(101) surface of α-cristobalite SiO₂ with a single-silanol density of 4.9 nm⁻², etch step (*O)3SiCl + HF(g) + H2O(g) → (*O)2SiClF + *OH + H2O(g) (HF breaking the Si-O back bond, with H2O as the proton's relay), lateral cell size: 1.63 nm² by rev-vdW-DF2//r²SCAN+rVV10 (remark: not checked against measurements; a better way to the gas may need less) -> desorption energy of the gas-phase product 0.47 eV